{"formula": "Cd9Se3Te5S", "sg": "P31m", "case": "middle pair", "xc": "PET-OMAD-S (machine-learned potential)", "binding energy E_b of the defect pair (negative for attraction) [eV]": -0.063}
{"formula": "orthorhombic In3GaAs4 (indium gallium arsenide)", "sg": "Amm2", "xc": "mBEEF", "remark": "doubtful: it includes the strain energy of another functional's geometry", "enthalpy of formation [eV per atom]": -0.28}